crystal; symmetry; case; method; remark; result
weberite-type TaY3O7; C2221; -1.5% biaxial strain in the (001) plane; PBEsol; -; "orientationally averaged effective hole mass (harmonic average) 1.808 m_e; elastic strain energy 4.495 meV/atom; average of the two in-plane principal stresses (tension taken as positive) -3.389 GPa"
SnO2; C2; +2% biaxial strain in the (001) plane, other dimensions held; PBEsol; doubtful; orientationally averaged effective hole mass (harmonic average) 6.589 m_e
ordered In0.5Al0.5GaO3; Cm; -; PBEsol; -; orientationally averaged effective hole mass (harmonic average) 1.176 m_e
Ga6PAs5; Cm; -1.5% biaxial strain in the (001) plane; r2SCAN+D3(BJ); -; orientationally averaged effective hole mass (harmonic average) 0.135 m_e
AgRbCsSbCl6; F-43m; -; r2SCAN; -; orientationally averaged effective hole mass (harmonic average) 0.396 m_e
ordered In0.6Al0.4Sb; I-4m2; -; AM05; doubtful: the gap is so narrow that the bands may be inverted; orientationally averaged effective hole mass (harmonic average) 0.054 m_e
GeSi7C8; P3m1; -0.75% uniaxial strain along [0001]; r2SCAN; -; orientationally averaged effective hole mass (harmonic average) 0.603 m_e
PbCd5S2Se4; Cm; -1.5% uniaxial strain along [010]; GLLB-SC; doubtful; orientationally averaged effective hole mass (harmonic average) 0.976 m_e